When tetragonal Ir5Al (P4/mmm, #123) is calculated with LDA, the volume is 14.3 Å³/atom.